Calculated properties

* C40 molybdenum disilicide, (0001) slab, 13.1 Å thick film: LDA surface energy 2.35 J/m2
* rutile tin dioxide, (100) slab, 7.2 Å thick film: SevenNet-0 (machine-learned potential) surface energy 1.03 J/m2
* Co1 Ni1 Si6 V1 [#107], (100) slab, 5.4 Å thick film: PET-OMat-S (machine-learned potential) (remark: doubtful: the cell's symmetry or starting geometry may have kept it from a lower structure) surface energy 1.46 J/m2
* MoPt2-type VPt2 [Immm], (001) surface, 12.6 Å film: r2SCAN (remark: doubtful: it includes the strain energy of another functional's geometry) surface energy 2.45 J/m2
* calcium diantimonide [#63], (100) slab, 9.1 Å thick film: PBEsol surface energy 0.76 J/m2
* Al1 B1 N1 Sb1 [#160], (11-20) slab, 5.1 Å thick film: PET-OMat-S (machine-learned potential) surface energy 0.56 J/m2
* LiNbO3-type lithium tantalate, (11-20) slab, 5.2 Å thick film: revPBE (remark: doubtful: it includes the strain energy of another functional's geometry) surface energy 0.87 J/m2
* Cr1 Si4 W1 [#12], (100) slab, 15.3 Å thick film: PBEsol (remark: doubtful) surface energy 2.66 J/m2
* Co2 Cu1 Ta1 [#156], (11-20) slab, 8.0 Å thick film: PBE (remark: doubtful: it includes the strain energy of another functional's geometry) surface energy 1.91 J/m2
* Na2CuO2 [Immm], (010) surface, 6.8 Å film: PET-OMat-S (machine-learned potential) surface energy 0.55 J/m2
* yttrium niobate [#4], (100) slab, 15.3 Å thick film: PBE (remark: doubtful: it includes the strain energy of another functional's geometry) surface energy 0.92 J/m2
* Ge2 Mg6 Si1 [#71], (001) slab, 13.5 Å thick film: PET-OMAD-S (machine-learned potential) surface energy 0.83 J/m2
* MoGe2 [Pnma], (001) surface, 8.5 Å film: PBEsol surface energy 2.43 J/m2
* Ge1 O4 Si1 [#18], (010) slab, 4.7 Å thick film: PBEsol (remark: doubtful: it includes the strain energy of another functional's geometry) surface energy 0.81 J/m2
* CuPt-ordered In2AsSb, (11-20) slab, 8.9 Å thick film: PET-MAD-S 1.6 (machine-learned potential) surface energy 0.48 J/m2
* Fe2 Ge1 Si1 [#4], (100) slab, 13.7 Å thick film: MACE-MPA-0 (machine-learned potential) surface energy 1.56 J/m2
* In3 P2 Sb1 [#156], (11-20) slab, 6.6 Å thick film: PBE surface energy 0.45 J/m2
* CuPt-ordered InAlP2 [R3m], (11-20) surface, 8.1 Å film: PBEsol+D3(BJ) surface energy 1.05 J/m2
* Cd1 Hg1 S1 Se1 [#160], (11-20) slab, 8.5 Å thick film: PBE (remark: doubtful: it includes the strain energy of another functional's geometry) surface energy 0.19 J/m2
* N2 Nb1 Zr1 [#187], (11-20) slab, 9.1 Å thick film: PET-OMat-S (machine-learned potential) surface energy 2.11 J/m2
* B2 NiAl [Pm-3m], (110) surface, 10.2 Å film: LDA (remark: doubtful: it includes the strain energy of another functional's geometry) surface energy 2.02 J/m2
* As2 Ga4 In1 P3 [#160], (11-20) slab, 8.0 Å thick film: rev-vdW-DF2 (remark: doubtful: it includes the strain energy of another functional's geometry) surface energy 0.70 J/m2
* Ge1 Ni2 Si1 [#4], (100) slab, 4.6 Å thick film: MACE-MPA-0 (machine-learned potential) surface energy 0.79 J/m2
* gamma-yttrium disilicate, (010) slab, 5.4 Å thick film: r2SCAN surface energy 1.24 J/m2
* C14 Mg2Y [P63/mmc], (10-10) surface, 10.4 Å film: PBEsol surface energy 0.96 J/m2
* Mo3 Te3 Tl1 [#176], (0001) slab, 6.9 Å thick film: SevenNet-l3i5 (machine-learned potential) surface energy 0.58 J/m2
* NaBaP [P-62m], (10-10) surface, 20.4 Å film: MACE-MPA-0 (machine-learned potential) surface energy 0.57 J/m2
* α-lithium oxide, (111) slab, 15.9 Å thick film: PBEsol surface energy 0.61 J/m2
* α-titanium [#194], (0001) slab, 16.2 Å thick film: PBEsol surface energy 2.16 J/m2 [measured: Ti (P63/mmc): mean surface energy 1.7 J/m²]
* TaMoN2 [P-3m1], (10-10) surface, 5.0 Å film: PBEsol (remark: doubtful: it includes the strain energy of another functional's geometry) surface energy 2.16 J/m2
* Ag2InGaSe4 [I-4], (100) surface, 6.0 Å film: PET-OMat-S+D3(BJ) (machine-learned potential) surface energy 0.68 J/m2
* theta-TaN [P-6m2], (11-20) surface, 5.9 Å film: PBEsol surface energy 3.39 J/m2